Computed values

Q: What does r2SCAN+rVV10 give for AuCl4Tl (C2/c, monoclinic)?
A: The bulk modulus is 19 GPa.

Q: What does r2SCAN+rVV10 give for C14H12CdN4O5S2 (C2/c, monoclinic)?
A: The bulk modulus is 18 GPa.